Simulation summary

compound, space group, system, method, remark, surface energy [J m-2], lab value
LaNiGe, P63/mmc, "(11-20) slab, thickness t = 4.1 Å", DFT (PBEsol), -, 1.37, -
Mn2Au3Al, P4mm, "(110) surface, 9.5 Å film", r2SCAN meta-GGA, -, 0.88, -
Lu3Ru2Ge3, Cmcm, "(110) slab, thickness t = 7.8 Å", r2SCAN+SOC, doubtful: it includes the strain energy of another functional's geometry, 1.86, -
HgZn2Se3, Cc, "(010) slab, thickness t = 12.3 Å", r2SCAN meta-GGA, -, 0.30, -
InAlSe2, Cc, "(010) slab, thickness t = 13.0 Å", BEEF-vdW, doubtful: it includes the strain energy of another functional's geometry, 0.29, -
Hf2WIrO8, Cmm2, "(100) slab, thickness t = 10.2 Å", r2SCAN meta-GGA, -, 1.86, -
Ag3TeS3, P21/m, "(001) slab, thickness t = 8.1 Å", DFT (PBEsol), -, 0.40, -
Ta2MoN3, P-6m2, "(11-20) slab, thickness t = 4.4 Å", HSE06 hybrid DFT, doubtful: it includes the strain energy of another functional's geometry, 2.96, -
ZrRh2, Pnma, "(100) slab, thickness t = 5.5 Å", HSEsol, doubtful: it includes the strain energy of another functional's geometry, 2.39, -
Zr3Ti3SiAs2, P-62m, "(10-10) surface, 12.0 Å film", r2SCAN meta-GGA, -, 1.97, -
Hf2ZrTiN4, P3m1, "(11-20) slab, thickness t = 6.2 Å", PET-OMAD-S (machine-learned potential), -, 2.49, -
TaPd, P4/mmm, "(101) slab, thickness t = 11.5 Å", DFT-LDA, doubtful: it includes the strain energy of another functional's geometry, 2.50, -
MgPb2SSe2, P3m1, "(11-20) surface, 8.2 Å film", HSE06 hybrid DFT, -, 0.22, -
Cd2Zn2S3Se, R3m, "(11-20) slab, thickness t = 10.0 Å", HSE06 hybrid DFT, -, 0.36, -
Hf3Ti2TaN6, C2/m, "(010) surface, 4.7 Å film", DFT (PBEsol), -, 2.86, -
KBiS2, P-3m1, "(10-10) surface, 14.0 Å film", MS1, doubtful: it includes the strain energy of another functional's geometry, 0.27, -
C40 TiSi2, P6222, "(11-20) surface, 3.9 Å film", vdW-DF2, doubtful: it includes the strain energy of another functional's geometry, 1.39, -
Ta2NbP, Cmcm, "(010) slab, thickness t = 4.8 Å", r2SCAN+SOC, doubtful: it includes the strain energy of another functional's geometry, 2.69, -
In, P4132, "(001) surface, 4.0 Å film", r2SCAN+rVV10, -, 0.56, "In (phase not stated): mean surface energy 0.674 J/m² (high temperature, printed temperature unit doubtful)"
Ca3InO, P63/mmc, "(11-20) slab, thickness t = 6.8 Å", MACE-MPA-0 (machine-learned potential), -, 0.69, -
PtB, P-3m1, "(10-10) slab, thickness t = 8.0 Å", r2SCAN meta-GGA, -, 1.65, -
BaPtPdIn2, P4/nmm, "(100) slab, thickness t = 9.5 Å", DFT (PBEsol), "doubtful: the cells may differ in a second way, such as a distortion that only some of them made, so their differences needn't come from the stated change", 0.78, -
CsPbTlBr6, P312, "(11-20) surface, 7.5 Å film", HSE06 hybrid DFT, -, 0.03, -
MnIr4, I4/m, "(110) surface, 4.2 Å film", r2SCAN meta-GGA, not the ground state, 3.26, -